First-principles data

Formula	Symmetry	Theory	C_abs/V of a small sphere in water (400–700 nm) [μm²/μm³]	C_abs/V of a small sphere in water (700–1350 nm) [μm²/μm³]
PdPtZn₄	C2/m	r²SCAN	23	4.3
La₈P₃Se₄S	R3̄m	r2SCAN+rVV10	9.8	28
Mg5AuGa4	P4/mmm	r²SCAN	11	0.67
Ni₈BAs₂	C2/m	r²SCAN	18	5.3
UPS	P4/nmm	r²SCAN	17	5.9
CaRhIrP2	C2/m	r²SCAN	17	7.6
Sc₅PdCu₄	P4/mmm	r²SCAN	28	8.0
SmCo₂Ge₂	I4/mmm	r²SCAN	17	8.1
ZrTa₂N₄	Cmcm	r²SCAN	15	10
Y₃Rh₉B₂As	P3̄m1	r²SCAN	14	2.7
Mn2Co2Ir2AlSi	P-4m2	r²SCAN	8.5	6.0
Sr4Pd4Al	P42/n	r²SCAN	35	7.2
Sc₃PdPt₂	P3̄m1	r²SCAN	32	5.4
Sc₂RhAl	P4/mmm	r²SCAN	16	5.6
CrFeSb	F4̄3m	r²SCAN	13	8.9
YCo₂Sb₂	P4/nmm	r²SCAN	16	7.6
Ta₂VGa₂	P4/mbm	r²SCAN	13	5.1
Sc₂FeRh	P4/mmm	r²SCAN	19	6.4
La5PSe4	I4/mmm	r2SCAN+rVV10	19	27
ScPdAg₂	Pmmn	r²SCAN	15	8.3
CaLaMg₄	Imm2	r²SCAN	33	4.7
Ga₈Ge	Fmmm	r²SCAN	3.6	0.85
LaPd₂Bi₂	P2₁/m	r2SCAN+rVV10	18	7.5
CrNi2Ir	I-4m2	r²SCAN	10	2.8
LaZrPd₂	P4/mmm	r²SCAN	20	7.3
Sr₂MgGa₄Sn₃	P4̄m2	r²SCAN	12	4.1
RhPtAuIn	Pmmm	r²SCAN	16	5.2
Pd₂RhTe₆	P3̄1m	r2SCAN+rVV10	15	4.0
NiRhPtSn	F4̄3m	r²SCAN	16	7.3
Y3Mg	P4/mmm	r²SCAN	21	7.3
Sc2VNi9	P4/mmm	r²SCAN	9.1	2.6
SrIr2Sb2	P21/m	r²SCAN	25	5.9